{"formula": "Cu2HgSiS4", "sg": "Pmn21", "xc": "HSE06 hybrid DFT", "calculated band gap [eV]": 1.68}
{"formula": "Sr3MoN4", "sg": "Pbca", "xc": "HSE06 hybrid DFT", "calculated band gap [eV]": 3.26}
{"formula": "Pa-Zr-Co compound PaZrCo", "sg": "#127", "xc": "r2SCAN meta-GGA", "energy of formation [eV/atom]": -0.14}
{"formula": "Cu₃AsSe₃S", "sg": "#8", "xc": "RPBE", "adsorption energy of O by RPBE [eV]": 1.731, "adsorption energy of OOH by RPBE [eV]": 4.10, "adsorption energy of O less that of OOH by RPBE [eV]": -2.37}
{"formula": "Bi₃Se₂Br", "sg": "#65", "case": "(151) surface", "xc": "r2SCAN+rVV10", "remark": "perhaps lowered by a distortion", "surface energy [J/m2]": 0.19}
{"formula": "Sc₄Sb₃ (scandium antimonide)", "sg": "#220", "xc": "r2SCAN+rVV10", "energy of the cheapest swap of two unlike atoms [eV]": 4.33}
{"formula": "Y-Fe-Al compound YFeAl₅", "sg": "#123", "xc": "r2SCAN meta-GGA", "calculated band gap [eV]": 0.00}
{"formula": "PrPdSb (praseodymium palladium antimonide)", "sg": "#194", "case": "(0001) surface", "xc": "r2SCAN meta-GGA", "surface energy [J/m2]": 1.18}